Calculated properties

crystal; symmetry; system; theory; result
InGaSe2; I4/mcm; on the lattice of InGaTe2; hybrid DFT (HSE06); calculated minimum vertical band gap 0.847 eV
monoclinic Rb₂NaInI₄; P2/m, monoclinic; +1.5% biaxial strain in the (100) plane, other dimensions held; PBE0; calculated bandgap 4.2 eV